Simulation summary

- Cu₂CrSe₄ in No. 121, neutral Cu-site vacancy, 35-atom supercell: r2SCAN+rVV10 average outward breathing displacement of the defect's nearest neighbours -0.125 Å, maximum displacement of a host atom from its unrelaxed position 0.143 Å
- AgAuPdSn in No. 216: DFT-HSE06 (remark: doubtful: it includes the strain energy of another functional's geometry) formation energy per atom -0.29 eV per atom